{"formula": "gas-phase reaction MnBr(CO)5 → MnBr(CO)4 + CO", "xc": "a collision-limit estimate on r²SCAN-D4//PBE0-D3(BJ)", "remark": "not checked against measurements", "log10 of the upper-bound first-order rate constant (s⁻¹) in the high-pressure limit at 200 °C": 4.0, "log10 of the upper-bound first-order rate constant (s⁻¹) in the high-pressure limit at 300 °C": 6.6, "log10 of the upper-bound first-order rate constant (s⁻¹) in the high-pressure limit at 400 °C": 8.3}